Crystal; Space group; Case; Method; Site spin magnetisation (Voronoi-cell integration) [electrons]
diamond cubic Si; Fd-3m; Au on Si's site next to N on Si's site, charge +1, spin 1/2, about C1 symmetry, nucleus: Si with 3 Si at 2.33 to 2.36 Å and 1 Au at 2.42 Å, with the most spin; PBEsol on HSE06 geometries; 0.149